Computed values

At the HSE06 level, a substitutional fluorine impurity (F_O) in an amorphous oxide of Ga and Zn in the atomic ratio 2:1 (O site, d(Ga–O) = 1.82, 1.95 Å and d(Zn–O) = 1.98 Å in the defect-free cell) (remark: a learned potential made the glass; not checked against measurements; one site in one model) shows a ΔE for filling V_O with ½F2 (q = 0 → +1, EF = E_CBM, negative if favorable) of -3.88 eV and a ΔE for filling V_O with ½F2 (q = +2 → +1, EF = E_CBM, negative if favorable) of -4.72 eV. At the DD-PBE0 level, a substitutional nitrogen impurity (N_O) in an amorphous oxide of Ga and Zn in the atomic ratio 1:2 (avg. over sites) (remark: a learned potential made the glass; not checked against measurements, and a related check on crystals missed) shows a ΔE for filling V_O with ½N2 (q = 0 → -1, EF = E_CBM, negative if favorable) of -0.61 eV and a ΔE for filling V_O with ½N2 (q = +2 → -1, EF = E_CBM, negative if favorable) of -2.57 eV. At the HSE06 (relaxed in HSE06) level, a substitutional fluorine impurity (F_O) in an amorphous oxide of In and Zn in the atomic ratio 2:1 (on a fourfold-coordinated O site with Zn (1.89, 1.98 Å) and In (2.15, 2.18 Å) neighbors in the defect-free host) (remark: a learned potential made the glass; not checked against measurements; one site in one model; includes a lasting rearrangement of the glass) shows a ΔE for filling V_O with ½F2 (q = +2 → +1, EF = E_CBM, negative if favorable) of -3.66 eV. According to HSE06, chlorine incorporated in place of oxygen in an amorphous oxide of In, Ga and Zn in the atomic ratio 10:1:1 (O site, d(Ga–O) = 1.86, 1.87 Å and d(Zn–O) = 1.97 Å in the defect-free cell) (remark: a learned potential made the glass; not checked against measurements; one site in one model) has a ΔE for filling V_O with ½Cl2 (q = +2 → +1, EF = E_CBM, negative if favorable) of -1.36 eV.